Computed values

When MoW3Se7Te [P3m1] is calculated with DFT-PBEsol, the calculated band gap is 0.66 eV.
When Li₇Al [P1̄] is calculated with DFT-r2SCAN, the density of states within about 0.2 eV of the Fermi energy is 0.362 states/eV per atom.
When CdCoO₂ [P4/mmm] is calculated with DFT-r2SCAN, the bulk modulus B_0 is 163 GPa.
We ran PET-OMat-S (machine-learned potential) on Cd5HgSTe5 [Pmm2] and found that its bulk modulus B_0 is 36 GPa.
When TiSn3SSe7 [P3m1] (+1.5% biaxial strain in the (0001) plane) is calculated with HSE06+D3, the calculated minimum direct band gap is 1.052 eV, the strain energy is 5.013 meV atom⁻¹ and the mean in-plane stress σ_∥ (positive = tensile) is 1.959 GPa.
When Nb₃MoC₄ [I4/mmm] is calculated with DFT-r2SCAN, the single-crystal elastic constant C33 is 676.9 GPa, the single-crystal elastic constant C44 is 168.7 GPa, the Poisson's ratio (Voigt–Reuss–Hill average) is 0.238, the longitudinal sound velocity v_l (polycrystalline) is 8.614 km/s, the speed of sound (shear waves, polycrystal) is 5.053 km/s and the elastic Debye temperature θ_D is 749.5 K.
We ran DFT-r2SCAN on Fe₂Co₂In [R3̄m] and found that its magnetic moment is 1.81 μ_B/atom.
When In₂Ga₂P₃Sb [Cm] (at the lattice parameters of In₂Ga₂As₃Sb) is calculated with DFT-r2SCAN, the calculated band gap is 0.00 eV.
We ran PBEsol+D3(BJ) on Cd₃Hg₄Se₂Te₅ [R3m] (remark: doubtful: it includes the strain energy of another functional's geometry) and found that its enthalpy of formation is -0.10 eV atom⁻¹.
When LiNbCoAl [F4̄3m] (-2.4% uniaxial deformation along [110]) is calculated with DFT-HSE06, the calculated band gap is 0.91 eV.
We ran DFT-PBEsol on U₃Si [I4/mmm] and found that its density of states within about 0.2 eV of the Fermi energy is 2.083 states/eV per atom, its modulus of rigidity (Hill average) is 104.0 GPa, its modulus of elasticity (Hill average) is 257.0 GPa, its relative energy E_rel (reference: Pm3̄m structure) is -32.26 meV atom⁻¹, its Poisson's ratio (Voigt–Reuss–Hill average) is 0.235 and its longitudinal sound velocity v_l (polycrystalline) is 4.232 km/s. Experimentally, U3Si (D0c type, I4/mcm) has a Young's modulus of 153.96 GPa.
We ran DFT-PBEsol on Au₆InSn [Cmmm] (under +2.25% shear between [100] and [010]) (remark: doubtful: two programs disagree under PBEsol) and found that its n(193 nm) is 1.101.
We ran MS-B86bl on YAgO₃ [R3̄c] and found that its power reflection coefficient at 589 nm is 15.95 %, its n(589 nm) is 1.648, its absorption index k at 589 nm is 0.912, its n(193 nm) is 2.136 and its absorption index k at 193 nm is 0.887.
We ran DFT-r2SCAN on LaIr₂GeSi [I4mm] and found that its density of states within about 0.2 eV of the Fermi energy is 0.326 states/eV per atom.
We ran optPBE-vdW on NbZr₃Se₆Te₂ [P3m1] and found that its density of states within about 0.4 eV of the Fermi energy is 0.559 states/eV per atom.
When FeNiAs [P6̄2m] is calculated with SevenNet-0 (machine-learned potential), the frequency of the lowest Γ-point optical mode (negative values denote imaginary frequencies) is -28.44 1/cm.